Simulation summary

Task: estimate the HSE06 ΔSCF on r2SCAN geometries result for an O atom (neighbours Ga at 1.88 Å (which has 4 O), In at 2.10 Å (6 O), Zn at 2.22 Å (5 O), In at 2.36 Å (5 O); 2.82 Å from the defect) at an O vacancy (charge +2; the missing O was bonded to 1 In, 1 Ga and 2 Zn; nearest metals In at 2.3 Å, Zn at 2.4 Å, Zn at 2.5 Å, Ga at 2.8 Å and Zn at 3.4 Å) in low-density a-InGaZnO4 (ρ = 5.24 g/cm³) (remark: not checked against measurements; a learned potential made the glass; without the cell's charged background, about 0.2 eV higher per unit of positive charge).
Answer: EB(O 1s) − ⟨EB(O 1s, defect-free film)⟩ 0.36 eV

Q: What does r2SCAN ΔSCF give for Cl on O's site next to interstitial H in monoclinic ZrO2 (P21/c) (charge 0, on the O site with 3 Zr at 2.05 to 2.16 Å, atom: O with 4 Zr at 2.05 to 2.29 Å, 4.2 Å from the defect) (remark: such values missed their lab check)?
A: The O 1s binding energy shift with respect to the corresponding site in the pristine bulk is 0.31 eV, the O 1s core-level shift with respect to the site-averaged pristine bulk value is 0.53 eV, the initial-state term of ΔEB(O 1s) (defective minus perfect crystal, same site) is 0.29 eV and the final-state term of the O 1s CLS (referenced to the equivalent site in the defect-free bulk) is 0.02 eV.

Task: estimate the HSE06 ΔSCF on r2SCAN+rVV10 geometries result for an O atom (in C10H12HfLaO3; bonded to H, Hf and La) of the adsorbed product of the step Hf-O-H* + LaCp3 → Hf-O-La(C5H5)2* + CpH (earlier: HfCl4 binds at O-H and loses Cl as HCl, then H2O replaces the grafted group's Cl with OH, releasing HCl (three times)) on α-cristobalite SiO2(101) surface with 4.9 single silanol groups per nm² (θ = 0.61 nm⁻²) (remark: not checked against measurements; the product may have lower forms).
Answer: EB(O 1s) − EB(O 1s of O bonded to 2 H in gas-phase H2O) -1.72 eV

Q: What does r2SCAN ΔSCF on HSE06 geometries give for an O atom (bonded to 4 Al at 1.85 to 1.93 Å; 5.6 Å into the amorphous Al2O3 from the interface) in a stack of Al2O3 on As-terminated In0.5Ga0.5As(001) (remark: atoms' shifts narrowly missed their lab check; one small model of the interface; the alloy is an ordered stand-in)?
A: The O 1s BE shift (reference: mean peak position inside the amorphous Al2O3 film) is -0.41 eV.

Q: What does PBEsol ΔSCF on r2SCAN geometries give for Al_Hf in monoclinic hafnium oxide (P21/c) (charge -1, atom: O with 1 Al at 2.07 Å and 3 Hf at 2.13 to 2.27 Å, 2.1 Å from the defect) (remark: such values missed their lab check)?
A: The O 1s binding energy shift with respect to the corresponding site in the pristine bulk is -0.48 eV and the O 1s core-level shift with respect to the site-averaged pristine bulk value is -0.24 eV.

Q: What does PBEsol ΔSCF on r2SCAN geometries give for Ta_Ga in β-gallium oxide (charge +2, on the Ga site with 6 O at 1.94 to 2.07 Å, atom: O with 2 Ga at 1.90 to 2.07 Å and 1 Ta at 1.92 Å, 1.9 Å from the defect) (remark: such values missed their lab check)?
A: The O 1s binding energy shift with respect to the corresponding site in the pristine bulk is 1.42 eV and the O 1s core-level shift with respect to the site-averaged pristine bulk value is 1.20 eV.

Task: estimate the HSE06 ΔSCF on r2SCAN geometries result for the O atom (of those within 4 Å) whose 1s level changes most at an O vacancy (charge 0) in a-GaZnO (Ga:Zn = 1:1) (remark: not checked against measurements; a learned potential made the glass).
Answer: O 1s XPS binding-energy shift from the element's mean in the defect-free film (8-site average) -0.13 eV, O 1s core-level binding energy shift relative to the O average in the defect-free film (minimum over 8 sites) -1.17 eV, Eb(O 1s, highest of 8 sites) − Eb(O 1s, defect-free film mean) 0.76 eV and dispersion (1 s.d.) of oxygen 1s core-level shifts among 8 sites 0.66 eV

Task: estimate the LAK ΔSCF on r2SCAN geometries result for an O atom (neighbours Ga at 1.81 Å (which has 3 O), Ga at 1.90 Å (4 O), Zn at 2.09 Å (4 O); 2.7 Å from the defect) at an O vacancy (charge +2; the missing O was bonded to 2 Ga and 1 Zn; nearest metals Ga at 2.3 Å, Zn at 2.7 Å, Ga at 3.2 Å, Ga at 3.4 Å and Zn at 3.5 Å) in amorphous multicomponent oxide with In, Ga and Zn cations in a mole ratio of 1:3:2 (remark: not checked against measurements; a learned potential made the glass; without the cell's charged background, about 0.2 eV higher per unit of positive charge).
Answer: EB(O 1s) − ⟨EB(O 1s, defect-free film)⟩ 0.55 eV

Q: What does PBEsol ΔSCF on HSE06 geometries give for an O atom (bonded to 4 Hf at 2.11 to 2.60 Å; 5.7 Å into the amorphous HfO2 from the interface) in a stack of amorphous Al2O3 with an amorphous HfO2 overlayer (remark: atoms' shifts narrowly missed their lab check; one small model of the interface)?
A: The O 1s BE shift (reference: mean peak position inside the amorphous HfO2 film) is 0.05 eV, the O 1s BE shift due to initial-state effects, relative to the average BE inside the a-HfO2 layer is 0.11 eV and the O 1s final-state shift vs. the mean BE inside the a-HfO2 layer is -0.06 eV.

Q: What does PBEsol ΔSCF on r2SCAN+rVV10 geometries give for an O atom (in C6H15O3Si; bonded to C and Si; one of 2 alike) of reacted Si(OEt)4 (split into C6H15O3Si (on Ir and O) and C2H5O (on Ir)) on Ir(111)-(2×2) with 0.25 ML of O in fcc sites (θ = 0.98 nm⁻²) (remark: not checked against measurements; other products may be lower)?
A: The core-level O 1s binding-energy shift (relative to O bonded to C and Si in gaseous Si(OEt)4, after adding the adsorbate-free surface's work function) is -0.45 eV.

Q: What does LAK ΔSCF on r2SCAN geometries give for an O atom (of a hydroxyl; neighbours Zn at 2.00 Å (which has 4 O), In at 2.14 Å (5 O), In at 2.15 Å (5 O); H at 0.980 Å; 0.98 Å from the defect) at an O vacancy holding two H (charge +2; as one H on metal and a hydroxyl; the missing O was bonded to 1 In and 3 Zn; nearest metals Zn at 1.7 Å, Zn at 2.2 Å, Zn at 2.2 Å, In at 2.5 Å and Zn at 3.0 Å) in amorphous multicomponent oxide with In, Ga and Zn cations in a mole ratio of 2:1:3 (remark: a learned potential made the glass; without the cell's charged background, about 0.2 eV higher per unit of positive charge)?
A: The EB(O 1s) − ⟨EB(O 1s, defect-free film)⟩ is 2.11 eV.

Q: What does HSE06 ΔSCF on r2SCAN geometries give for an O atom (neighbours In at 2.05 Å (which has 5 O), In at 2.25 Å (5 O), In at 2.27 Å (5 O), In at 2.32 Å (6 O)) in amorphous In-Ga-Zn oxide (In:Ga:Zn = 3:1:1) (defect-free, quenched sample 1) (remark: not checked against measurements; a learned potential made the glass)?
A: The EB(O 1s) − ⟨EB(O 1s, defect-free film)⟩ is 0.03 eV.

Q: What does r2SCAN ΔSCF give for the W_In–N_O center in bixbyite indium oxide (charge +2, on the In site with 6 O at 2.13 to 2.23 Å, atom: O with 1 W at 1.91 Å and 3 In at 2.29 to 2.42 Å, 1.9 Å from the defect) (remark: such values missed their lab check)?
A: The O 1s BE shift vs. pristine crystal is 1.44 eV, the O 1s BE shift due to initial-state effects, relative to the perfect lattice is 1.56 eV and the final-state term of the O 1s CLS (referenced to the defect-free bulk) is -0.12 eV.

Q: What does RPBE ΔSCF on r2SCAN+rVV10 geometries give for an O atom (bonded to H and C) of intact adsorbed acetic acid on uncovered (0001) face of cobalt (θ = 1.19 nm⁻²) (remark: not checked against measurements)?
A: The O 1s CLS with the bare substrate's work function added, vs. gaseous AcOH (O site bonded to H and C) is -1.64 eV.

Task: estimate the r2SCAN ΔSCF result for an O atom (bonded to 2 Si at 1.62 Å with an angle of 128°; 4.3 Å into the amorphous SiO2 from the electrode's outer plane) in a stack of MIM capacitor with TiN(001) electrodes, amorphous HfO2 and amorphous SiO2 dielectrics and 1.7 added O per nm² (remark: atoms' shifts narrowly missed their lab check; one small model of the interface; the shift's zero is unsure by a few tenths of an eV; includes this model's interface dipole).
Answer: ΔBE(O 1s) vs. the mean in amorphous HfO2 at 3–5.5 Å from the metal 1.19 eV

Q: What does HSE06 ΔSCF give for an O atom (bonded to 1 Si at 1.67 Å and 2 Hf at 2.10 to 2.11 Å; 2.3 Å from the defect's centre; 0.3 Å into the monoclinic HfO2 from the interface) at an O vacancy (charge +1; spin moment 1 μB; 2.6 Å into the monoclinic HfO2 from the interface) in a stack of monoclinic HfO2(001) slab supported on non-crystalline SiO2 (remark: atoms' shifts narrowly missed their lab check; one small model of the interface; the mean of any spin-split line)?
A: The O 1s BE shift vs. the mean BE inside defect-free m-HfO2 is 1.12 eV.

Task: estimate the HSE06 ΔSCF on r2SCAN geometries result for an O atom (neighbours Ga at 1.82 Å (which has 4 O), In at 2.19 Å (6 O), In at 2.21 Å (6 O); 2.72 Å from the defect) at an O vacancy holding one H (charge +1; as H on metal; the missing O was bonded to 2 In and 1 Zn; nearest metals In at 2.1 Å, In at 2.1 Å, Zn at 2.2 Å, In at 3.2 Å and Zn at 3.2 Å) in amorphous multicomponent oxide with In, Ga and Zn cations in a mole ratio of 5:1:3 (remark: not checked against measurements; a learned potential made the glass; without the cell's charged background, about 0.2 eV higher per unit of positive charge).
Answer: EB(O 1s) − ⟨EB(O 1s, defect-free film)⟩ 0.23 eV

Q: What does r2SCAN ΔSCF on HSE06 geometries give for an O atom (bonded to 1 H at 1.00 Å and 2 Al at 1.80 to 1.82 Å; bonded to the added H; 2.9 Å into the amorphous Al2O3 from the interface) at interstitial H (charge +1; 2.2 Å into the amorphous Al2O3 from the interface) in a stack of amorphous ZrO2 on amorphous Al2O3 (remark: atoms' shifts narrowly missed their lab check; one small model of the interface; includes a wider rearrangement of the stack)?
A: The O 1s BE shift vs. the same atom without the defect is 1.96 eV.

Task: estimate the r2SCAN ΔSCF on HSE06 geometries result for an O atom (bonded to 2 Si at 1.63 to 1.69 Å with an angle of 117°; 3.3 Å from the defect's centre; 0.5 Å into the Si from the interface) at a Si dangling bond (backed by three Si, a model of the Pb1 centre) (charge 0; spin moment 1 μB; 1.0 Å into the Si from the interface) in a stack of SiO2/Si(001) under 1.5% biaxial compressive strain (remark: atoms' shifts narrowly missed their lab check; one small model of the interface; the mean of any spin-split line).
Answer: O 1s BE shift vs. the same atom without the defect -0.02 eV

Task: estimate the HSE06 ΔSCF result for the mean line of the regular O atoms inside the amorphous HfO2 in a stack of Si0.75Ge0.25(001) channel strained to Si with HfO2/SiO2 as gate dielectric (remark: one small model of the interface; the alloy is an ordered stand-in; includes this model's interface dipole).
Answer: O 1s photoelectron peak shift in binding energy, zeroed at the mean line within the amorphous SiO2 film on the channel's upper side -1.34 eV

Q: What does HSE06 ΔSCF give for an O atom (bonded to 4 Hf at 2.16 to 2.28 Å; 1.6 Å into the amorphous HfO2 from the interface at the N face (000-1) of GaN) in a stack of HfO2/GaN(0001) interface (remark: atoms' shifts narrowly missed their lab check; one small model of the interface)?
A: The O 1s BE shift (reference: mean peak position inside the amorphous HfO2 film) is 0.48 eV.

Task: estimate the HSE06 ΔSCF on r2SCAN geometries result for an O atom (neighbours Zn at 1.93 Å (which has 4 O), Zn at 2.11 Å (4 O), In at 2.18 Å (5 O), In at 2.33 Å (5 O); 2.49 Å from the defect) at an O vacancy (charge +2; the missing O was bonded to 1 In and 3 Zn; nearest metals Zn at 2.2 Å, In at 2.3 Å, Zn at 2.5 Å, Zn at 2.5 Å and Zn at 3.4 Å) in amorphous multicomponent oxide with In, Ga and Zn cations in a mole ratio of 3:1:2 (remark: not checked against measurements; a learned potential made the glass; without the cell's charged background, about 0.2 eV higher per unit of positive charge).
Answer: EB(O 1s) − ⟨EB(O 1s, defect-free film)⟩ 0.21 eV

Task: estimate the LAK ΔSCF on r2SCAN geometries result for an O atom (of a hydroxyl; neighbours Zn at 1.97 Å (which has 6 O), Ga at 2.17 Å (5 O), In at 2.22 Å (5 O); H at 1.000 Å; 1.0 Å from the defect) at interstitial H (charge -1; as a hydroxyl; nearest metals Zn at 2.5 Å, Zn at 2.5 Å, Zn at 2.6 Å, Ga at 2.7 Å and In at 2.8 Å) in amorphous multicomponent oxide with In, Ga and Zn cations in a mole ratio of 1:1:2 (remark: a learned potential made the glass; metals trap two of the electrons, and in HSE06 such forms are almost never as stable as charge +1; includes a lasting rearrangement of the glass; without the cell's charged background, about 0.2 eV higher per unit of positive charge).
Answer: EB(O 1s) − ⟨EB(O 1s, defect-free film)⟩ 0.45 eV

Q: What does HSE06 ΔSCF on r2SCAN geometries give for the O_i–Al_Ge center in germanium (Ge) (at the measured lattice, charge -1, atom: O with 1 Al at 1.69 Å and 1 Ge at 1.76 Å, part of the defect) (remark: such values missed their lab check; one k-point can split like atoms by about 0.3 eV)?
A: The O 1s BE shift referenced to the O_i defect with charge 0 is -0.61 eV.